Simulation summary

We ran HSE06 on Al1 Cs1 Te3 (P21/c) and found that its computed Eg (direct) is 2.24 eV and its bandgap calculated with spin–orbit coupling (SOC) is 2.09 eV. When the (101) In2 P4 Sn1 Zn1 surface (I-42m) is calculated with r2SCAN, the surface energy σ is 0.84 J m⁻². We ran r2SCAN on Ga2 Ta1 (Cmcm) (face: (0 1 0)) and found that its (010) surface energy (lowest-energy termination) is 1.23 J m⁻². We ran r2SCAN on inverse Heusler Mn2RuSi (F-43m) and found that its ΔE for the lowest-energy site swap of two unlike atoms is -0.12 eV. We ran r2SCAN on Ba1 Li2 Se2 (I4/mmm) and found that its magnetic moment per atom is 0.00 μB per atom. We ran r²SCAN+U on Na2MnSnO4 (P2/c) and found that its mass density is 4.97 g/cm^3 and its ΔE vs. competing phases is 2 meV per atom. When Os in dilute solid solution in C1 Hf6 N5 (C2/m) is calculated with r2SCAN, the solution energy of Os relative to its pure element is 3.43 eV, the heat of solution of osmium at its solubility limit is 3.43 eV and the change in supercell volume due to one Os atom is -3.2 Å^3. We ran r²SCAN+rVV10 on Hf1 Se4 Te1 (P2/m) and found that its V/N is 26.8 A^3/atom. When the (213) surface of NiIr3 (I4/mmm) is calculated with r2SCAN, the WF is 5.09 eV. We ran r²SCAN+rVV10 on wurtz-stannite copper zinc silicon sulfide and found that its flatness of the Wulff polyhedron is 1.35, its area-weighted mean surface energy from the Wulff construction is 0.586 J m⁻² and its energy of formation of a 5 nm nanocrystal is -0.586 eV per atom. We ran r2SCAN on V2In (P4/nmm) and found that its computed bandgap energy is 0.00 eV. We ran HSE06 on Al1 Cu2 In1 S4 (I-4) and found that its computed Eg (direct) is 2.07 eV and its bandgap calculated with spin–orbit coupling (SOC) is 2.05 eV. When ordered Hg0.25Cd0.75Te (P-43m) is calculated with HSE06, the computed Eg (direct) is 1.12 eV. When Hg0.25Cd0.75Te (alloy, F-43m) is measured, the optical gap is 1.15 eV (film, electrodeposited as x = 0.72, annealed at 300 C with Hg loss, optical absorption). We ran HSE06 on Ge1 Mg4 N4 (P-1) and found that its computed bandgap energy is 2.70 eV. When the (103) Al5 La1 Ni2 surface (Immm) is calculated with r2SCAN, the ΔE_F* (r2SCAN) is -2.113 eV. We ran r2SCAN on the (01-12) Cd1 F6 Pt1 surface (R-3) and found that its surface energy σ is 0.39 J m⁻². We ran r2SCAN on Al31 O48 Re1 (R3) and found that its bulk modulus B0 is 255 GPa. When the (100) Ag1 In3 Sb2 Te2 surface (P-4m2) is calculated with RPBE (remark: on the In2SbTe side of (100), C nearest to In, O to In and Sb), the RPBE dissociative adsorption energy of CO2 (adjacent fragments) is 1.71 eV. We ran the study of doping limits (r²SCAN, against HSE06's band edges) on β-zinc diphosphide (P21/c) and found that its n-type doping limit (E_CBM − EF) is -0.46 eV and its E_pin(p-type) − E_VBM is -0.89 eV. We ran HSE06, as a correction to r²SCAN+rVV10 on the (001) stannite Cu2BeSnS4 surface and found that its ionisation energy calculated with HSE06 is 5.22 eV and its electron affinity χ of the lowest-energy surface calculated with HSE06 is 4.05 eV. We ran r2SCAN on the (103) surface of PrCo2Ge2 (I4/mmm) (no spin) and found that its surface energy σ is 1.36 J m⁻². We ran r2SCAN on Mn3 Pd12 Zr1 (P4/mmm) and found that its specific surface energy of the easiest face in its most favourable termination is 1.45 J m⁻² and its work function of the most stable termination of the lowest-energy surface is 4.54 eV. When a Lu atom occupying a Ti lattice site in barium pentatitanate (P21/c) is calculated with the study of a defect (r²SCAN, against HSE06's band edges), the ΔEf of the defect at midgap under optimal growth conditions for its formation is 1.35 eV. When olivine-type NaSmGeO4 is calculated with DD-RSH-CAM (remark: 4f levels left out), the computed bandgap energy is 7.47 eV. We ran r2SCAN on Ga3 Ir4 Th2 (Cmce) and found that its mass density is 14.71 g/cm^3, its ΔE vs. competing phases is -18 meV per atom, its cohesive energy is 6.31 eV per atom and its total DOS at the Fermi energy is 0.47 per eV per atom. When Cl2 F1 N1 Nd2 (Ibam) is calculated with r2SCAN, the mass density is 5.63 g/cm^3 and the ΔE vs. competing phases is -28 meV per atom. We ran r2SCAN on Ge3 La1 V1 (P63/mmc) and found that its V/N is 19.7 A^3/atom. When Cs1 Cu1 O2 (Cmcm) is calculated with HSE06, the E_f is -0.94 eV per atom. We ran r2SCAN on MgCdSeS (Pna21) and found that its mass density is 4.00 g/cm^3, its ΔE vs. competing phases is 48 meV per atom and its cohesive energy is 3.24 eV per atom. When Ba24 O32 Pr1 Sr7 (R3m) is calculated with r²SCAN0, the mass density is 5.90 g/cm^3. When the (10-11) surface of K4Hf5O12 (P-3m1) is calculated with DD-RSH-CAM, as a correction to r²SCAN (remark: about 0.7 eV more on a face of like energy), the depth of the valence band maximum below the vacuum level from DD-RSH-CAM is 6.73 eV and the EA (DD-RSH-CAM) is 0.66 eV. We ran r²SCAN, against HSE06's band edges on V on Y's site in Y2WO6 (P2/c) and found that its donor ionisation energy (EC − ED) is 2.15 eV, its acceptor ionisation energy (EA − EV) is 3.91 eV and its min(ET − EV, EC − ET) for the deepest defect level is 2.26 eV.